## LiMoF4 [P21/c, monoclinic]
r2SCAN+U+rVV10 results
volume: 11.8 Å³ per atom

## SiSe [Cmc21]
Boltzmann equation in r2SCAN+D4 results
share of the lattice thermal conductivity that is tunnelling between modes at 300 K by the Boltzmann equation in r2SCAN: 0.67 %
mean lattice thermal conductivity at 300 K by the Boltzmann equation in r2SCAN: 10.05 W/(m K)
mean width of the phonons, as a share of their frequency, in r2SCAN with dispersion forces at 300 K: 1.4 %
lattice thermal conductivity in its worst direction at 300 K by the Boltzmann equation in r2SCAN: 1.14 W/(m K)
ratio of the lattice thermal conductivity in r2SCAN with dispersion forces at 300 K in the best direction to that in the worst: 13.2

## Na4Li2GeSbS2 [P42/mcm, tetragonal]
vdW-DF3-opt2 results
volume: 20.8 Å³ per atom

## Y3Te2Se2 [C2/m, monoclinic]
r2SCAN+rVV10 results
density: 5.37 g/cm³
energy above competing phases: 16 meV/atom
cohesive energy: 5.26 eV/atom
states at Fermi level: 0.32 per eV per atom

## Rb2CdGeTe4(013) surface [Fddd, orthorhombic]
r2SCAN+rVV10 results
surface energy: 0.25 J/m²

## KAlSn5 [P1, triclinic], temperature: 900, bands: hse06, carriers: holes, doping: 19
phonons at Γ and the response to a field (r2SCAN+rVV10) results
static permittivity, as AMSET was given it: 18.4
polar phonon's effective energy: 6 meV

## GdAgTi2O6(100) surface [Pmc21, orthorhombic]
r2SCAN results
surface energy: 1.05 J/m²

## Fe2Pt3 [Fdd2, orthorhombic]
r2SCAN+DMFT at 600 K with a fixed double counting, paramagnetic, from the conductivity under 0.5 eV results
plasma energy of the conductivity under 0.5 eV by DMFT: 4.83 eV